{"formula": "Tl2Te5O13", "sg": "No. 2", "xc": "r2SCAN+rVV10", "bulk elastic modulus [GPa]": 45}
{"formula": "HfBi2", "sg": "Pnnm", "xc": "r2SCAN+rVV10", "bulk elastic modulus [GPa]": 80}